Simulation summary

GGA-PBEsol predicts that a (0001) slab of Mo₃InS₃ (P6₃/m, hexagonal) (4.4 Å film) has a surface formation energy of 0.99 J/m^2.

SevenNet-0 (machine-learned potential) gives a (101) slab of MoPt₃Cu₂ (P4/mmm, tetragonal) (8.0 Å film) a surface formation energy of 1.84 J/m^2.

r2SCAN+SOC gives the (100) surface of Ta2InSe2S2 (Imm2) (8.5 Å film) (remark: doubtful: it includes the strain energy of another functional's geometry) a surface formation energy of 0.94 J/m^2.

HISS predicts that a (110) slab of ordered Mg₀.₅Zn₀.₅Sc (P4/mmm, tetragonal) (9.4 Å film) (remark: doubtful: it includes the strain energy of another functional's geometry) has a surface formation energy of 1.32 J/m^2.

r²SCAN predicts that a (112̄0) slab of KICl₂ (P6₃/mmc, hexagonal) (7.5 Å film) has a surface formation energy of 0.10 J/m^2.

LDA predicts that the (111) surface of vacancy-ordered double perovskite Cs2HfBr6 (Fm-3m) (18.7 Å film) (remark: doubtful: it includes the strain energy of another functional's geometry) has a surface formation energy of 0.09 J/m^2.

GGA-PBEsol gives the (11-20) surface of LaFeO3 (R-3c) (5.4 Å film) a surface formation energy of 0.88 J/m^2.

HSE predicts that a (110) slab of Ca₂Pd₃ (Cmce, orthorhombic) (9.4 Å film) (remark: doubtful: it includes the strain energy of another functional's geometry) has a surface formation energy of 1.07 J/m^2.

LDA gives a (101̄1) slab of Ag₂Cu₂In (R3̄m, rhombohedral) (10.0 Å film) (remark: doubtful: it includes the strain energy of another functional's geometry) a surface formation energy of 0.83 J/m^2.

GGA-PBEsol gives a (100) slab of RuO₂ (P4₂/mnm, tetragonal) (11.2 Å film) a surface formation energy of 1.66 J/m^2.

HSE12 predicts that a (100) slab of Ag₅Sn (Cmmm, orthorhombic) (8.4 Å film) (remark: doubtful: it includes the strain energy of another functional's geometry) has a surface formation energy of 0.81 J/m^2.

HSE gives the (110) surface of Cs3CoH6 (Fm-3m) (6.2 Å film) a surface formation energy of 0.23 J/m^2.

HSE predicts that a (110) slab of Sr₂PtH₆ (Cmce, orthorhombic) (5.1 Å film) has a surface formation energy of 0.57 J/m^2.

LDA predicts that a (100) slab of LaCo₂B₂ (I4/mmm, tetragonal) (7.1 Å film) has a surface formation energy of 2.62 J/m^2.

r2SCAN+SOC gives a (110) slab of IrGaGe₂ (Cmcm, orthorhombic) (7.1 Å film) a surface formation energy of 1.25 J/m^2.

r2SCAN+rVV10 predicts that a (010) slab of FeSeS (P2₁/c, monoclinic) (8.3 Å film) has a surface formation energy of 1.49 J/m^2.

SevenNet-0 (machine-learned potential) predicts that the (100) surface of orthorhombic LuFeO3 (Pnma) (11.0 Å film) has a surface formation energy of 1.14 J/m^2.

r2SCAN+rVV10 gives a (112̄0) slab of Ta₂NbVN₄ (P6̄m2, hexagonal) (7.2 Å film) (remark: doubtful: it includes the strain energy of another functional's geometry) a surface formation energy of 3.41 J/m^2.

GGA-PBEsol gives a (112̄0) slab of ordered BaS₀.₂₅Se₀.₇₅ (R3̄m, rhombohedral) (11.5 Å film) a surface formation energy of 0.68 J/m^2.

r²SCAN gives a (001) slab of AgInBi (Immm, orthorhombic) (5.9 Å film) a surface formation energy of 0.64 J/m^2.

MACE-MPA-0 (machine-learned potential) predicts that a (001) slab of Ta₂Al (I4₁/amd, tetragonal) (19.4 Å film) has a surface formation energy of 1.72 J/m^2.

r²SCAN predicts that a (0001) slab of Sc₆Sn₂O (P3̄m1, trigonal) (15.3 Å film) has a surface formation energy of 1.30 J/m^2.

SCAN gives the (110) surface of SrCaAuN (Cmcm) (10.8 Å film) (remark: doubtful: it includes the strain energy of another functional's geometry) a surface formation energy of 1.07 J/m^2.

GGA-PBEsol predicts that the (110) surface of Mg3Zn2Sn (P4/mmm) (4.7 Å film) has a surface formation energy of 0.67 J/m^2.

HSE gives a (100) slab of Ti₄NbN₄ (I4/m, tetragonal) (10.0 Å film) (remark: doubtful: it includes the strain energy of another functional's geometry) a surface formation energy of 2.40 J/m^2.

SevenNet-0 (machine-learned potential) predicts that a (112̄0) slab of RuCo₃Ni₃ (R3m, rhombohedral) (5.0 Å film) has a surface formation energy of 2.31 J/m^2.

GGA-PBEsol predicts that a (112̄0) slab of ordered CdSe₀.₇₅Te₀.₂₅ (R3m, rhombohedral) (4.4 Å film) has a surface formation energy of 0.26 J/m^2.

HSE predicts that the (10-10) surface of La3AgAl3Ge2 (P-62m) (18.9 Å film) (remark: doubtful: it includes the strain energy of another functional's geometry) has a surface formation energy of 0.94 J/m^2.

r²SCAN gives a (100) slab of Sc₄SiSe₃ (I4/mmm, tetragonal) (5.4 Å film) a surface formation energy of 0.62 J/m^2.

GGA-PBEsol gives a (100) slab of YMn₂B₂ (I4/mmm, tetragonal) (3.4 Å film) a surface formation energy of 2.56 J/m^2.

r2SCAN+D3(BJ) predicts that the (11-20) surface of InGaPSb (P3m1) (8.4 Å film) (remark: doubtful: it includes the strain energy of another functional's geometry) has a surface formation energy of 0.36 J/m^2.

r2SCAN+SOC gives the (100) surface of Hg3STe2 (Cmc21) (6.7 Å film) (remark: doubtful: it includes the strain energy of another functional's geometry) a surface formation energy of 0.15 J/m^2.